{"formula": "Mo2V2C3", "sg": "C2/m", "case": "dilute limit of Au doping", "xc": "r²SCAN", "enthalpy of solution of Au substituting for Mo [eV]": 3.06, "ΔH_sol(Au on Mo site) at saturation [eV]": 3.06, "relaxation volume of Au on the Mo site [Å³]": 3.4}